Within PBEsol, tetragonal NNbTa (space group P4/nmm, no. 129) is found to have an elastic modulus C$_{33}$ of 430.5 GPa and an elastic modulus C$_{44}$ of 95.62 GPa.